ωB97M(2)//PBE0-D3(BJ) gives the gas-phase reaction Si3H8 → SiH(SiH3) + SiH4 a reaction enthalpy at 298 K of 223.4 kJ/mol.
PW6B95-D3(BJ)//ωB97X-D3(BJ) predicts that the gas-phase ligand exchange SiCl4 + SiH4 → SiHCl3 + SiH3Cl (remark: not checked against measurements) has a reaction enthalpy at 298 K of 0.3 kJ/mol.
PBE0-D3(BJ)//ωB97X-D3(BJ) gives the homogeneous gas-phase protolytic reaction between WF₆ and N₂H₄ producing W(NH₂NH)F₅ and HF (remark: the same calculation in ωB97M-V missed its lab check on transition metals' reaction enthalpies) a reaction enthalpy at 298 K of 4.9 kJ/mol.
PW6B95-D3(BJ)//ωB97X-D3(BJ) predicts that gas-phase ligand exchange between MoOF₄ and AlH(CH₃)₂ to form MoH(O)F₃ and Al(CH₃)₂F (remark: not checked against measurements) has a reaction enthalpy at 298 K of -85.0 kJ/mol.
r2SCAN-D4//ωB97X-D3(BJ) gives the gas-phase abstraction pathway from SiCl(CH₃)₃ + SiH₃ to Si(CH₃)₃ + SiH₃Cl a reaction enthalpy at 298 K of 39.1 kJ/mol.
ωB97M-V//PBE0-D3(BJ) in PySCF predicts that the gas-phase reaction WOCl → WCl + O (remark: not checked against measurements) has a reaction enthalpy at 298 K of 700.3 kJ/mol.
ωB97M-V//ωB97X-D3(BJ) gives gas-phase ligand exchange between SiH(CH₃)₃ and SiH₂Cl₂ to form SiHCl(CH₃)₂ and SiH₂ClCH₃ (remark: not checked against measurements) a reaction enthalpy at 298 K of -20.7 kJ/mol, a Gibbs energy of reaction at 100 °C and 1 bar of -26.2 kJ/mol, a Gibbs energy of reaction at 200 °C and 1 bar of -27.7 kJ/mol, a Gibbs energy of reaction at 300 °C and 1 bar of -29.3 kJ/mol and a Gibbs energy of reaction at 400 °C and 1 bar of -30.8 kJ/mol.
CCSD(T)//PBE0-D3(BJ) gives the gas-phase reaction SiH2(NMe2)2 + NH3 → SiH2(NH2)(NMe2) + HNMe2 (remark: not checked against measurements) a reaction enthalpy at 298 K of 6.3 kJ/mol.
RPBE//PBE0-D3(BJ) gives the gas-phase reaction Pt(acac)2 → Pt(acac) + acac (acac: acetylacetonate) (remark: not checked against measurements) a reaction enthalpy at 298 K of 393.7 kJ/mol.
PBE0-D3(BJ) predicts that the gas-phase reaction Mo(OiPr)6 + H2O → Mo(OH)(OiPr)5 + iPrOH (remark: not checked against measurements) has a reaction enthalpy at 298 K of 17.4 kJ/mol and a reaction entropy at 298 K and 1 bar of 41 J/(mol K).
r2SCAN+rVV10//PBE0-D3(BJ) gives the gas-phase reaction cyclo[C(CHCH2)CHCHCHCHCH] → cyclo[C(CCH2)CHCHCHCHCH] + H a reaction enthalpy at 298 K of 402.3 kJ/mol.
PBE0-D3(BJ) predicts that the gas-phase reaction RuCpEt(CO)2 + H2O → RuCp(OH)(CO)2 + C2H6 (remark: not checked against measurements) has a reaction enthalpy at 298 K of 27.3 kJ/mol and a reaction entropy at 298 K and 1 bar of 10 J/(mol K).
PBE0-D3(BJ)//ωB97X-D3(BJ) predicts that the bimolecular oxidative-addition reaction between RhCl(CO)₂(g) and CH₃CH₂I(g) producing Rh(C₂H₅)ClI(CO)₂(g) (remark: the same calculation in ωB97M-V missed its lab check on transition metals' reaction enthalpies) has a reaction enthalpy at 298 K of -69.8 kJ/mol.
PBE0-D3(BJ)//ωB97X-D3(BJ) gives gas-phase ligand exchange between InF₃ and Al(CH₃)₃ to form In(CH₃)F₂ and Al(CH₃)₂F (remark: not checked against measurements) a reaction enthalpy at 298 K of -167.0 kJ/mol.
optB88-vdW//PBE0-D3(BJ) gives the gas-phase reaction ZrCp2Cl2 → ZrCpCl2 + Cp (remark: not checked against measurements) a reaction enthalpy at 298 K of 356.6 kJ/mol.
CCSD(T)//PBE0-D3(BJ) predicts that the gas-phase reaction Zr(NHMe)4 → ZrH(NHMe)3 + HN=CH2 (remark: not checked against measurements) has a reaction enthalpy at 298 K of 197.5 kJ/mol.
PW6B95-D3(BJ)//ωB97X-D3(BJ) (ωB97X-V for some structures) predicts that the bimolecular oxidative-addition reaction between NiCl₂(g) and NH₃(g) producing NiH(NH₂)Cl₂(g) (remark: the same calculation in ωB97M-V missed its lab check on transition metals' reaction enthalpies; spin-contaminated; a species has a lower, rearranged form) has a reaction enthalpy at 298 K of 206.3 kJ/mol.
CCSD(T)//PBE0-D3(BJ) predicts that the gas-phase reaction Al(CH3)2Cp → AlCp + C2H6 (remark: not checked against measurements) has a reaction enthalpy at 298 K of 46.3 kJ/mol.
ωB97M(2)//PBE0-D3(BJ) gives the gas-phase reaction MoHF5 → MoF4 + HF (remark: not checked against measurements) a reaction enthalpy at 298 K of -47.2 kJ/mol.
rev-vdW-DF2//PBE0-D3(BJ) gives the gas-phase reaction AlH2(CH3O) → AlH(CH3O) + H (remark: not checked against measurements) a reaction enthalpy at 298 K of 342.0 kJ/mol.
r2SCAN-D4//ωB97X-D3(BJ) predicts that the gas-phase ligand exchange SiHCl3 + Al(N(CH3)2)3 → SiHCl2N(CH3)2 + Al(N(CH3)2)2Cl (remark: not checked against measurements) has a reaction enthalpy at 298 K of -64.9 kJ/mol.
PBE0-D3(BJ) gives the gas-phase reaction RuCpEt(CO)2 + NH3 → RuCp(NH2)(CO)2 + C2H6 (remark: not checked against measurements) a reaction enthalpy at 298 K of 27.9 kJ/mol and a reaction entropy at 298 K and 1 bar of 12 J/(mol K).
r2SCAN-D4//PBE0-D3(BJ) gives the gas-phase reaction LaF3 + NH3 → LaF2(NH2) + HF (remark: not checked against measurements) a reaction enthalpy at 298 K of 144.9 kJ/mol.
PBE0-D3(BJ)//ωB97X-D3(BJ) gives the gas-phase silylation CoCp2 + SiH4 → Co(SiH3)Cp + CpH (remark: not checked against measurements) a reaction enthalpy at 298 K of 125.8 kJ/mol.